1. Ta6CrRu(100) surface (space group No. 139), 8.9 Å thick film: r2SCAN average DOS within approximately ±0.2 eV of the Fermi level 0.924 states/eV per atom
2. MgY3Pd2CuAl2 (space group Amm2), (110) surface, 5.7 Å film: PBEsol average DOS within approximately ±0.2 eV of the Fermi level 0.720 states/eV per atom
3. SrMgGe3 (space group Cmcm): r2SCAN+rVV10 average DOS within approximately ±0.2 eV of the Fermi level 0.293 states/eV per atom
4. Sc2Ni6Si, (0001) film, about 11 Å thick (on the ordered crystal's own axes), with Pt for the outermost Ni: r2SCAN average DOS within approximately ±0.2 eV of the Fermi level 0.428 states/eV per atom
5. half-Heusler ZrRuSb(110) surface, 19.9 Å thick film: r2SCAN average DOS within approximately ±0.2 eV of the Fermi level 1.107 states/eV per atom
6. ordered Mg0.5Zn0.5Sc(110) surface (space group No. 99), 6.6 Å thick film: r2SCAN-L average DOS within approximately ±0.2 eV of the Fermi level 1.132 states/eV per atom
7. SrTiNiAs2(100) surface (space group No. 119), 7.9 Å thick film: PBEsol average DOS within approximately ±0.2 eV of the Fermi level 0.711 states/eV per atom
8. Zr3TaS8 (space group No. 166), nanosheet, 2 layers thick: BEEF-vdW average DOS within approximately ±0.2 eV of the Fermi level 0.374 states/eV per atom
9. Mg3WN3(001) surface (space group No. 63), 6.6 Å thick film: r2SCAN average DOS within approximately ±0.2 eV of the Fermi level 0.236 states/eV per atom
10. TaAs (space group P63/mmc), (11-20) surface, 10.0 Å film: HSE06 average DOS within approximately ±0.2 eV of the Fermi level 0.294 states/eV per atom
11. ZrPtSi2(001) surface (space group No. 63), 7.8 Å thick film: PBEsol average DOS within approximately ±0.2 eV of the Fermi level 0.535 states/eV per atom
12. Ta3Mo (space group C2/m), (100) surface, 13.8 Å film: N12 average DOS within approximately ±0.2 eV of the Fermi level 1.149 states/eV per atom
13. Ba4Mg5La(110) surface (space group No. 123), 11.8 Å thick film: PBEsol (remark: doubtful) average DOS within approximately ±0.2 eV of the Fermi level 1.191 states/eV per atom
14. PtZn3 (space group Pmmn), (100) surface, 8.7 Å film: r2SCAN+SOC average DOS within approximately ±0.2 eV of the Fermi level 0.323 states/eV per atom
15. GaSnBi (space group No. 107): HSE06 average DOS within approximately ±0.2 eV of the Fermi level 0.498 states/eV per atom, ⟨vF⟩ 11.20 10⁵ m/s
16. TiNbMo2N4(11-20) surface (space group No. 187), 7.1 Å thick film: PBEsol average DOS within approximately ±0.2 eV of the Fermi level 0.596 states/eV per atom